First-principles data

rhombohedral RhTa₂C (#166), substitutional Mo on the Ta site (Mo_Ta), 1 in 14 / PBEsol / energy of substitution 0.90 eV